Compound	Symmetry	Method	Result	measured
Y2Ni2Ag	P4/mbm	DFT-r2SCAN	permittivity at 633 nm (ε1) -5.4; permittivity at 633 nm (ε2) 19	-
Mg2Mn2Ta2O9	P-3c1	r2SCAN+U	electron mass (in the ab plane) 2.2 m_e; electron mass (along c) 1.1 m_e	-
La2Ni7Al12	P-6	DFT-r2SCAN	mean Bader basin volume (La) 21.1 Å³; mean Bader basin volume (Ni) 23.8 Å³; mean Bader basin volume (Al) 9.4 Å³	-
AgIn8Ga2	Immm	DFT-r2SCAN	nearest neighbours (Ag–In) 2.96 Å; nearest neighbours (In–Ga) 3.04 Å	-
Y2Rh2Ge	C2/c	DFT-r2SCAN	states at the Fermi level 0.65 per eV per atom	-
Ti2VSe4	C2/m	r2SCAN shifted to the HSE06 gap	refractive index at long wavelengths 4.11; electronic permittivity 16.9; refractive index at 589 nm 3.49; birefringence at long wavelengths 0.880; birefringence at 589 nm 1.600; onset of direct absorption at 1 per μm 1.15 eV	-
SeS	P1	r2SCAN+rVV10	shear modulus 9.5 GPa; Young's modulus 24.2 GPa; Poisson ratio 0.28; density 3.59 g/cm³; hydrostatic bulk modulus 12.5 GPa; universal anisotropy index 10	SeS (phase not stated): density 3.056 g/cm³ (273 K)
ZrTiAl	P63/mmc	DFT-r2SCAN	mean interband ε2 from 800 to 2500 nm 26	-
Na6ZnBr6Cl2	Fm-3m	r2SCAN+rVV10	field gradient's asymmetry (Br) 0.00; quadrupole coupling size (Br) 84.8 MHz; highest NQR line (Br) 42.4 MHz; field gradient Vzz (Cl) 0.00 ×10²¹ V/m²	-
TbFe3(BO3)4	P3_121	r2SCAN+U	nearest neighbours (B–O) 1.36 Å; nearest neighbours (Fe–O) 1.97 Å; nearest neighbours (Tb–O) 2.32 Å	-
NaMg2TiF8	Cmmm	r2SCAN+U	electron mass (along b) 28 m_e; electron mass (along a) 29 m_e	-
Tl2Tb2HfSe6	C2/m	r2SCAN+rVV10	volume 29.5 Å³ per atom	-